formula & symmetry & system & method & remark & isotropic ⁷³Ge hyperfine coupling a [MHz] & axial ⁷³Ge hyperfine coupling b (A∥ = a + 2b) [MHz] \\
\hline
diamond-cubic Ge & Fd$\bar{3}$m & Ge vacancy adjacent to Sb at a substitutional site (V$_{Ge}$–Sb$_{Ge}$), at the measured lattice, charge -2, spin 1/2, about Cs symmetry, nucleus: Ge with 4 Ge at 2.46 to 2.53 Å, 2.53 Å from the atom with the most spin, mean of 2 alike & r2SCAN on HSE06 geometries & probably depends on the cell's size; the isotropic part lacks core polarization & -21.7 & -3.18 \\